Computed values

Crystal & Symmetry & Case & Theory & Remark & Arrhenius activation energy at 300 °C of the net-transport (not tracer) diffusivity of Al (along b) [eV] & Log10 of the net-transport (not tracer) diffusivity of Al in cm²/s at 100 °C (along b) & Log10 of the net-transport (not tracer) diffusivity of Al in cm²/s at 300 °C (along b) & Log10 of the net-transport (not tracer) diffusivity of Al in cm²/s at 400 °C (along b) & Prefactor of the net-transport (not tracer) diffusivity of Al (along b) [cm²/s] & Activation volume of the net-transport (not tracer) diffusivity of Al (along b) [atomic volumes] \\
\hline
AlAu & P2$_{1}$/m & Au-rich by 0.2 at.%, β = 92° & r²SCAN + transition-state theory with r²SCAN vibrations & this method missed its lab check on diffusion in compounds; a lower path may exist & 0.93 & -15.5 & -11.2 & -10.0 & 0.001 & 0.71 \\